{"formula": "Sr3B2N4", "sg": "Pm-3m", "xc": "AMSET without the carriers' screening of phonons (r2SCAN's bands fitted to HSE06's, with spin-orbit coupling)", "fraction of hole scattering due to polar phonons in the pure crystal at 600 K [%]": 99, "p-type power factor anisotropy at 600 K (AMSET, best-axis peak over worst-axis value at the same doping)": 1.0, "peak thermoelectric power factor (PF) for holes along the most favorable axis calculated with AMSET at 600 K [μW/(cm K²)]": 3.1, "AMSET-predicted p-type electrical conductivity at a carrier density of 10¹⁹ cm⁻³ and T = 600 K [S/cm]": 4, "AMSET-calculated mobility at 600 K for a hole concentration of 10¹⁹ cm⁻³ [cm² V⁻¹ s⁻¹]": 2}
{"formula": "praseodymium dititanate", "sg": "Fd-3m", "xc": "HSE", "remark": "4f levels left out", "computed VBM–CBM gap [eV]": 4.5}